First-principles data

the surface reaction CH3NH2(a) → CH2NH2(a) + H(a) on the Si termination of hexagonal MoSi2(10-11) was studied in rev-vdW-DF2 (remark: not checked against measurements; the surface itself rearranges), where its reaction energy with each species adsorbed separately equals 0.07 eV.

Within optB88-vdW//rev-vdW-DF2, AlClI(a) → AlCl(a) + I(a) on the Al-terminated (110) face of Al3Ta (remark: this method puts whole depositions too far uphill) is found to have a reaction energy with each species adsorbed separately of 0.39 eV.

the CH3OH* + O* → CH3O* + OH* step on the (321) surface of Mo was studied in RPBE//rev-vdW-DF2 (remark: not checked against measurements), where its reaction energy with each species adsorbed separately equals -1.03 eV.

Within r2SCAN+rVV10//rev-vdW-DF2, bromine transfer from adsorbed SiBrI3 to the Si-terminated TiSi(210) surface (b < c < a setting) to form adsorbed SiI3 (remark: not checked against measurements; an adsorbate has partly split) is found to have a reaction energy with each species adsorbed separately of -0.64 eV.

The reaction [CH3O3S]* + Hf(NMe2)4 → NMe2* + [CH3O3S]Hf(NMe2)3 (Hf(NMe2)4 = tetrakis(dimethylamido)hafnium) at a full inhibitor layer of methanesulfonic acid (bound by MeSO3H + NH2* → CH3SO3* + NH3; 3.4 per nm²), less one molecule per cell, on amorphous Si3N4 with 4.3 NH2 and 4.3 NH per nm² (1.16 nm² cell) was studied in rev-vdW-DF2//r2SCAN+rVV10 (remark: not checked against measurements; its edge-sharing tetrahedra may be unusually reactive; one patch of a glass that a learned potential made; the slab has a lower form), where its ΔE_r for forming the adsorbed products from the non-interacting reactants equals -1.27 eV.

Within RPBE//rev-vdW-DF2, the elementary step CH3O* + * → HCHO* + H* on Ru(0001) (remark: not checked against measurements) is found to have a reaction energy with each species adsorbed separately of 0.13 eV.

Within r2SCAN+rVV10//rev-vdW-DF2, scission of CH3CHC* into CH2CHC* and H* on γ-TiAl(110) terminated by Al (remark: not checked against measurements; the slab's lower magnetic state isn't used) is found to have a reaction energy with each species adsorbed separately of -0.06 eV.

Within optB88-vdW//r2SCAN+rVV10, the reaction Mo(cht)(CO)3 → Mo(cht)(CO)2* + CO* (Mo(cht)(CO)3 = tricarbonyl(cycloheptatriene)molybdenum) on clean platinum (111) surface (in-plane cell area 1.07 nm²) (remark: not checked against measurements; its electronic state is in doubt) is found to have a ΔE, separated reactants → adsorbed products, annealed surface of -3.41 eV.

The reaction Zr(NMe2)4 → C8H23N4Zr* + H* (by C-H scission; Zr(NMe2)4 = tetrakis(dimethylamido)zirconium) at a full inhibitor layer of acetic acid (bound by AcOH → C2H3O2* + ½ H2; 6.7 per nm²) on clean copper (111) surface (in-plane cell area 1.48 nm²) was studied in r2SCAN+rVV10 (remark: not checked against measurements; the inhibitors move aside, over an unknown barrier), where its ΔE_r for forming the adsorbed products from the non-interacting reactants equals -0.32 eV.

The reaction Si-H* + SiH3Me → Si-SiH2Me* + H2 (SiH3Me = methylsilane) on Si(100)-2×1:H, with a single H on every dimer atom (in-plane cell area 1.18 nm²) was studied in HSE06-D3(BJ)//r2SCAN+rVV10 (remark: not checked against measurements), where its ΔE_r for forming the adsorbed products from the non-interacting reactants equals -0.39 eV, its reaction energy from the separated reactants to the separated products equals -0.32 eV and its desorption energy of the gaseous by-product equals 0.07 eV.

Within rev-vdW-DF2, the reaction CHCHC* → CHC* + CH* on Si-terminated Mo3Si(110) (remark: not checked against measurements) is found to have a reaction energy with each species adsorbed separately of 0.94 eV.

Within optB88-vdW//r2SCAN+rVV10, the reaction [C5H7O2]* + Hf(MeCp)2Me(OMe) → Me* + [C5H7O2]Hf(MeCp)2(OMe)* (Hf(MeCp)2Me(OMe) = methoxo(methyl)bis(methylcyclopentadienyl)hafnium) at a full inhibitor layer of acetylacetone (enol) (bound by Hacac + OH* → C5H7O2* + H2O; 3.3 per nm²), less one molecule per cell, on OH-terminated amorphous HfO2 (6.7 OH nm⁻²) (in-plane cell area 1.19 nm²) (remark: not checked against measurements; a product has no bond to the surface, and might desorb; one patch of a glass that a learned potential made) is found to have a ΔE_r for forming the adsorbed products from the non-interacting reactants of 0.13 eV.

the reaction TiCl* → Ti* + Cl* on Si/Ti-terminated C54-TiSi2(131) (axes a < b < c) was studied in r2SCAN+rVV10//rev-vdW-DF2 (remark: this method puts whole depositions too far uphill), where its reaction energy with each species adsorbed separately equals 0.68 eV.

the H2O* + I* → HI* + OH* step on the (111) surface of Ir was studied in optB88-vdW//rev-vdW-DF2 (remark: not checked against measurements), where its reaction energy with each species adsorbed separately equals 1.94 eV.

Within RPBE//rev-vdW-DF2, cyclo[CH2CH2CH2CH2CH2CH2]* + * → cyclo[CH2CH2CH2CH2CH2CH]* + H* over Co(0001) (remark: not checked against measurements) is found to have a reaction energy with each species adsorbed separately of 0.76 eV.

Within r2SCAN+rVV10//rev-vdW-DF2, the reaction Ti(CH3CH(CH3)O)2(NH)* → Ti(CH3CH(CH3)O)(NH)* + CH3CH(CH3)O* on N/Ti-terminated TiN(100) (remark: this method puts whole depositions too far uphill) is found to have a reaction energy with each species adsorbed separately of 1.12 eV.

Within r2SCAN+rVV10//rev-vdW-DF2, the elementary step RuCl4* + AlCl2* → AlCl3* + RuCl3* on Al-terminated RuAl(100) (remark: this method puts whole depositions too far uphill; a bond is so stretched that an adsorbate may be little more than its pieces) is found to have a reaction energy with each species adsorbed separately of -0.63 eV.

Within r2SCAN+rVV10//rev-vdW-DF2, the surface reaction NiO(Me-amd)(ads) → NiO(ads) + Me-amd(ads) on Ni(111) (Me-amd: N,N'-dimethylacetamidinate) (remark: this method puts whole depositions too far uphill) is found to have a reaction energy with each species adsorbed separately of 0.51 eV.

Within PBE0-D3(BJ) on r2SCAN+rVV10 geometries, the reaction Si-O + NH3 → Si-NH2 + H-O of one molecule with one Si-O bond in phosphorus-doped oxide (PSG) with 1 P per 8 Si (Si32P4O74 cell) (lowest of all such bonds tested) (remark: the same calculation in r2SCAN+rVV10 missed its lab check on reaction energies; the glass is a bond-switching model) is found to have a ΔE_r with respect to the isolated gas molecule and the empty glass host (exothermic if < 0) of -0.28 eV.

The reaction O-H* + MoCl5 → O-MoCl4* + HCl at a full inhibitor layer of ethanol (bound by EtOH + OH* → C2H5O* + H2O; 3.4 per nm²), less one molecule per cell, on amorphous SiO2 with 4.1 OH per nm² (1.45 nm² cell) was studied in r2SCAN+rVV10 (remark: not checked against measurements; one patch of a glass that a learned potential made; the slab has a lower form), where its reaction energy from the separated reactants to the separated products equals -0.56 eV.

SiCl_ads + H_ads -> HCl_ads + Si_ads on NbSi2(10-12) (Si-terminated) was studied in RPBE//rev-vdW-DF2 (remark: not checked against measurements), where its reaction energy with each species adsorbed separately equals 1.36 eV.

Within RPBE//rev-vdW-DF2, the elementary step CH3NHCHCH2* + * → CH3NHCCH2* + H* on Rh(111) (remark: not checked against measurements) is found to have a reaction energy with each species adsorbed separately of 0.12 eV.

Within RPBE//rev-vdW-DF2, splitting of chemisorbed or physisorbed CHNH into CH* + NH* on aluminum-terminated θ-CuAl2(001) (remark: not checked against measurements) is found to have a reaction energy with each species adsorbed separately of -1.42 eV.

Within RPBE//rev-vdW-DF2, the reaction Mo((CH3)3CNH)N* → Mo((CH3)3CN)N* + H* on Mo/N-terminated β-Mo2N(001) (remark: this method puts whole depositions too far uphill; the program warned about an electronic state) is found to have a reaction energy with each species adsorbed separately of -0.04 eV.